DFT results

crystal & symmetry & system & method & remark & result \\
\hline
monoclinic hafnium dioxide & P2$_1$/c & defect pair of silicon on the hafnium site and silicon on the hafnium site, most favourable atomic arrangement for each defect charge & r²SCAN & not checked against measurements & transition level ε(+1/0) measured from the VBM 0.25 eV; d(E$_T$ − E$_V$)/dp, +1/0 level 4 meV/GPa; pressure coefficient of the (+1/0) transition level relative to the conduction band, as depth below the CBM 2 meV/GPa \\
monoclinic zirconium oxide & - & defect pair of strontium on the zirconium site and carbon on the oxygen site, most favourable atomic arrangement for each defect charge & HSE06 & its two charges lie on unlike sites or axes; not checked against measurements & transition level ε(+2/0) measured from the VBM 3.25 eV; d(E$_T$ − E$_V$)/dp, +2/0 level -2 meV/GPa; pressure coefficient of the (+2/0) transition level relative to the conduction band, as depth below the CBM -1 meV/GPa \\
orthorhombic silicon carbodiimide nitride (Si$_2$CN$_4$) & Aea2 & interstitial fluorine & DD-RSH-CAM & a lower state may be missing; the guest may have taken a host atom's site; the carriers may be the host's own; a charge may not be stable; this method missed its lab check & transition level ε(+1/0) measured from the VBM 0.17 eV \\
As2Se3 & C2/m & vanadium (V, which isn't a vacancy) on As's site, on the 4i site with 6 Se neighbours at a mean 2.68 Å & r2SCAN+rVV10 with HSE06 band edges & less sure for a partly filled d or f shell; a charge may not be stable; this method missed its lab check & transition level ε(0/−1) measured from the VBM 0.80 eV; transition level ε(0/−1) measured down from the CBM 0.26 eV; transition level ε(−1/−2) measured from the VBM 1.01 eV; transition level ε(−1/−2) measured down from the CBM 0.05 eV; transition level ε(−2/−3) measured from the VBM 1.02 eV; transition level ε(−2/−3) measured down from the CBM 0.04 eV \\
magnesium aluminum oxide spinel & Fd$\bar{3}$m & selenium on the oxygen site & r2SCAN with HSE06 band edges & the host's gap may be too narrow & transition level ε(+2/+1) measured from the VBM 1.65 eV; transition level ε(+2/+1) measured down from the CBM 5.53 eV; transition level ε(+1/0) measured from the VBM 2.30 eV; transition level ε(+1/0) measured down from the CBM 4.88 eV \\
rhombohedral antimony tritelluride & R$\bar{3}$m & bromine on the tellurium site, Wyckoff 3a site, 6-fold coordinated by Sb, mean neighbour distance 3.17 Å & r2SCAN+rVV10 with HSE06 band edges + a hydrogenic model with r2SCAN's band mass & an unsure finite-size correction; spin-orbit coupling matters here, and is left out; this method missed its lab check & transition level ε(+1/0) measured from the VBM 0.43 eV; transition level ε(+1/0) measured down from the CBM 0.00 eV \\
wurtzite gallium(III) nitride & - & osmium on the gallium site, most favourable atomic arrangement for each defect charge & DD-r2SCAN & not checked against measurements & transition level ε(+1/0) measured from the VBM 3.07 eV; d(E$_T$ − E$_V$)/dp, +1/0 level 2 meV/GPa; pressure coefficient of the (+1/0) transition level relative to the conduction band, as depth below the CBM 36 meV/GPa \\
free-standing Janus WSSe ML (2H) containing Ti at one W site & - & - & rev-vdW-DF2 & such values missed their lab check & transition level ε(0/−1) measured from the VBM 0.61 eV; transition level ε(0/−1) measured down from the CBM 1.13 eV; (0/-1) charge transition level relative to the vacuum level -5.03 eV; transition level ε(−1/−2) measured from the VBM 1.60 eV; transition level ε(−1/−2) measured down from the CBM 0.14 eV; (-1/-2) charge transition level relative to the vacuum level -4.04 eV \\